Simulation summary

PBEsol run on In₂GaAl₃P₆ in #21 finished: CBM effective mass = 0.37 m0
LDA run on ordered Mg₀.₅Zn₀.₅Se₀.₅Te₀.₅ in #160 finished: m_h* (harmonic average over directions) = 0.238 m0